Computed values

[LAK on r2SCAN geometries] a-InGaZnO4 cooled at a rate of 270 × 10¹² K/s, O atom (bonded to 1 In, 1 Ga and 2 Zn; 3.46 Å from the defect) at interstitial H (charge +1; as a hydroxyl; nearest metals Ga at 2.3 Å, Zn at 2.5 Å, Zn at 2.7 Å, In at 2.8 Å and In at 3.5 Å) (remark: such values missed their lab check; a learned potential made the glass; includes a lasting rearrangement of the glass): C_Q(¹⁷O) = 2.23 MHz
[HSE06 (relaxed in HSE06)] O-site F dopant in amorphous InGaZnO (In/Ga/Zn = 5/1/6), on a threefold O site with In neighbors at 2.14, 2.20 and 2.21 Å in the pristine host, Fermi energy at the conduction band edge, with respect to ½F2 and ½O2 (remark: a learned potential made the glass; not checked against measurements; one site in one model): formation energy in charge state +1 = -1.63 eV
[r²SCAN] Ga2O3 with an amorphous structure, Ga atom (bonded to 4 O; 4.00 Å from the defect) at an O vacancy (charge 0; the missing O was bonded to 3 Ga; nearest metals Ga at 1.2 Å, Ga at 1.9 Å, Ga at 2.5 Å, Ga at 3.3 Å and Ga at 3.4 Å) (remark: not checked against measurements; a learned potential made the glass; includes a lasting rearrangement of the glass; with the core hole its sign may differ): initial-state ΔBE(Ga 1s) vs. the Ga mean in the defect-free film = 0.17 eV, Ga 1s binding energy shift in the initial-state approximation, relative to the same atom without the defect = 0.21 eV
[r2SCAN on r2SCAN+rVV10 geometries] a free-standing (111) film of 10 cation layers cut from polar orthorhombic (Pca21) ZrO2, polar axis c, bare (remark: not checked against measurements; includes the effect of the field from its faces' net charge): slab energy in excess of the bulk crystal divided by the total area of both surfaces = 1.488 J m-2, energy measured from that of the bulk P21/c monoclinic structure = 262.5 meV per cation
[r2SCAN molecular dynamics] Si(100)-(2×1), with one OH and one H on each dimer, and every OH on the same side of the row, recoil ejection of Si(OH) from the surface, 8.674 eV of recoil energy imparted along the outward normal to the entire Si(OH) moiety, attached via 3 Si–Si bonds with its Si lying 2.04 Å beneath the topmost atom, 1.18 nm² simulation cell, 0 K, single run: instantaneous restoring force experienced by the Si(OH) moiety at time 101.46 fs = 0.67 eV/Å, instantaneous restoring force experienced by the Si(OH) moiety at time 127.64 fs = 0.48 eV/Å
[harmonic transition-state theory on optB88-vdW//rev-vdW-DF2] CH3CH(CH3)OH(ads) → CH3C(CH3)OH(ads) + H(ads) on the Mo(110) surface (remark: the same calculation in rev-vdW-DF2 missed its lab check on barriers): lg(k_fwd/s⁻¹) at 200 °C = 4.2, lg(k_fwd/s⁻¹) at 300 °C = 5.7, lg(k_fwd/s⁻¹) at 400 °C = 6.8, lg(k_rev/s⁻¹) at 300 °C, site-normalised, unit coverages = 3.6, log10 of the reaction probability per incident gas molecule at 300 °C = -2.1
[CCSD(T)//PBE0-D3(BJ)] gas-phase reaction SeH(NMe2) → Se + HNMe2 (remark: not checked against measurements): ΔH_rxn at 298 K = 124.4 kJ mol⁻¹
[GGA-PBEsol] Cl substituting for Co at the coincidence interface of Si-terminated CoSi2(111) with Si-terminated 3C-SiC(111), one solute per 1.10 nm² of interface, lattice-matched at 9:13 surface cells with a 13.9° twist, mismatch strain of 1.5% and 1.5% taken up by SiC (remark: not checked against measurements; an idealized interface, with no sites tried inside the SiC; a lower, rearranged form isn't counted): lowest segregation energy, referenced to a substitutional site in bulk CoSi2 (negative values favour segregation) = -0.86 eV
[r2SCAN with HSE06 band edges] α-Al2O3, Hf incorporated on the Al sublattice (remark: spin-orbit coupling matters here, and is left out; less sure for a partly filled d or f shell; the host's gap may be too narrow; this method missed its lab check): ε(0/+1) − Ev = 6.87 eV, Ec − ε(0/+1) = 1.24 eV, ε(-1/0) − Ev = 7.62 eV, Ec − ε(-1/0) = 0.49 eV
[harmonic transition-state theory on optB88-vdW//rev-vdW-DF2] the reaction CuI* + SiH3* → Cu* + SiH3I* on Cu(111) (remark: the same calculation in rev-vdW-DF2 missed its lab check on barriers): log10 of the site-normalized forward rate constant in s⁻¹ at unit coverages, 200 °C = 0.7, log10 of the site-normalized forward rate constant in s⁻¹ at unit coverages, 300 °C = 2.7, log10 of the site-normalized forward rate constant in s⁻¹ at unit coverages, 400 °C = 4.0, lg(k_rev/s⁻¹) at 300 °C, site-normalised, unit coverages = 12.4
[LDA] rutile-type TiO2 with 4 substitutional F on the O sublattice and 1 vacancy on the Ti sublattice per 16-formula-unit cell, lowest-energy config. found, stress = 0, SG P1, ideal rutile axes, a ≤ b (remark: the same calculation in r2SCAN+rVV10 missed its lab check; the cell is polar, so this may be a frozen ferroelectric's response; undoped rutile TiO2 comes out much too soft): soft-mode frequency along the a axis = 81 cm⁻¹, soft-mode frequency along the b axis = 78 cm⁻¹, soft-mode frequency ωs in the c direction = 80 cm⁻¹, proportion of the ionic dielectric response along a arising from the soft phonon = 0.12, fraction of the b-axis ionic permittivity due to the soft mode = 0.21, ratio of the soft-mode dielectric strength to the ionic permittivity along c = 0.20
[PW6B95-D3(BJ)//ωB97X-D3(BJ)] gas-phase silylation reaction AlCl3 + Si2H6 → Al(SiH3)Cl2 + SiH3Cl (remark: not checked against measurements; part of the path wasn't followed, so the barrier may be higher): singlet TS enthalpy relative to isolated reactants (T = 298 K) = 103.1 kJ mol⁻¹
[r2SCAN with HSE06 band edges] C (Fd-3m), interstitial Fe (remark: a lower state may be missing; such peaks were too low in GaN): photoluminescence peak energy for radiative recombination of a valence-band hole with the defect in charge state -1 = 3.40 eV
[LDA on rescaled PBEsol geometries] Ru (P63/mmc), (4-1-30) surface, unreconstructed, terrace ending in a close pair of planes, vicinal to (10-10), lowest-energy edge termination in PBEsol, whose least coordinated atom is Ru with 7 neighbours (remark: not checked against measurements): surface energy σ = 3.91 J m-2
[transition-state theory on r2SCAN+rVV10 (no better than guessing on published processes)] clean Ru(0001) vs. amorphous SiO2 with 4.1 OH/nm², initial uptake of bis(cyclopentadienyl)ruthenium after the inhibitor bis(dimethylamino)dimethylsilane (100 Pa; a full layer wherever it stays), P_prec = 10 Pa (remark: this method missed its lab check on sticking probabilities; first steps on ideal surfaces, not a film's selectivity; one patch of a glass that a learned potential made; the slab has a lower form; this approach missed its lab check on selectivity; uptake on Ru(0001) may be too high; uptake on SiO2 may be too high): decadic logarithm of the uptake rate ratio r(Ru(0001))/r(SiO2) at 150 °C = 16.7, decadic logarithm of the uptake rate ratio r(Ru(0001))/r(SiO2) at 250 °C = 13.3, decadic logarithm of the uptake rate ratio r(Ru(0001))/r(SiO2) at 350 °C = 11.2
[B2GP-PLYP-D3(BJ)//ωB97X-D3(BJ)] the gas-phase dissociation P(tBu)Cl2 → P(tBu)Cl + Cl (remark: not checked against measurements): bond dissociation energy at 0 K = 3.41 eV